Calculated properties

compound, case, theory, Nb 4d contribution to the orbital from which the electron is removed in vertical ionisation [%], Nb 5s contribution to the orbital from which the electron is removed in vertical ionisation [%], I 5p contribution to the orbital from which the electron is removed in vertical ionisation [%], rms radius of the orbital vacated by ionization without geometry relaxation [Å]
gaseous NbI2, name: niobium diiodide, ωB97M-V//ωB97X-D3(BJ), 55, 34, 6, 1.6